Calculated properties

a mean-field microkinetic model on r²SCAN+rVV10//rev-vdW-DF2 (worse than guessing on published processes) run on thermal ALD of W on W(110) from Cp2WH2, then (CH₃)₂NNH₂, doses: 10 Pa for 2 s then 100 Pa for 10 s, with 5 s purges (remark: this model missed its lab check; the precursor already loosens a ligand as it lands; the model has no sink for the precursor's carbon, so any that stays limits growth; no growth of W, with solid C favoured; that may be false, as this functional puts deposition too far uphill) finished: net growth per cycle of tungsten at a deposition temperature of 100 °C = 0.00 atoms/nm², net growth per cycle of tungsten at a deposition temperature of 200 °C = 0.00 atoms/nm², net growth per cycle of tungsten at a deposition temperature of 300 °C = 0.00 atoms/nm², net growth per cycle of tungsten at a deposition temperature of 400 °C = 0.00 atoms/nm²